Compound & Symmetry & Case & Functional & Remark & Result & observed \\
\hline
MoSSe & P-6m2, hexagonal & neutral S on the Se site (S$_{\mathrm{Se}}$), 24-atom supercell, referenced to the pure elements & DFT (LDA) & doubtful: it includes the strain energy of another functional's geometry & ΔE$_{f}$ -0.6 eV & - \\
rhombohedral graphite (C) & R-3m & - & rev-vdW-DF2 & doubtful: the pseudopotential, basis or grid may have caused an error & c-axis length 9.921 Å; crystal density 2.292 g/cm³; average layer spacing d$_{avg}$ 3.307 Å & a = 2.46, c = 10.06 Å (graphite, rhombohedral); C (hex, P63/mmc): density = 2.26 g/cm³ \\
Ni2In3 & P-3m1 & (0001) surface, 16.1 Å film & DFT-PBEsol & - & density of states within about 0.2 eV of the Fermi energy 0.410 states/eV per atom & - \\
GaAl$_{5}$As$_{6}$ & Pmm2, orthorhombic & neutral Al-site vacancy (V$_{\mathrm{Al}}$) (site 2 of 3), 24-atom host supercell & PBE+D3(BJ) & - & calculated max. energy gap near E$_{F}$ 0.981 eV; calculated gap between the highest occupied and lowest unoccupied levels 0.000 eV & - \\